DFT results

* 1T-HfSe$_2$ [P-3m1], at 4 GPa: vdW-DF-C09 lowest zone-center optical phonon frequency (negative if imaginary) 106.4 1/cm